Simulation summary

GaAs, Os_Ga center, charge 0, spin 1/2, about C3v symmetry, nucleus: As with 1 Os at 2.38 Å and 3 Ga at 2.46 to 2.49 Å, 2.38 Å from the atom with the most spin, mean of 3 alike by HSE06 hybrid DFT (remark: sensitive to the k-mesh) -> ⁷⁵As nuclear quadrupole coupling constant -23.4 MHz, electric field gradient asymmetry parameter 0.06, spin density integrated over the atom's Voronoi cell 0.019 electrons, s contribution to the site's PAW-sphere spin magnetisation -0.001 electrons, l = 1 component of the spin population in the atom's PAW sphere -0.009 electrons, integrated d spin density inside the atomic PAW sphere 0.006 electrons